Calculated properties

According to RPBE, the (110) surface of Fe7Co (Im-3m) (slab: large) has a DFT-RPBE adsorption energy E_ads of S of -2.17 eV.